compound, space group, system, method, computed band gap [eV]
Mg2SSe, R3m, "(11-20) surface, 14.2 Å film", HSE06@PBE, 3.9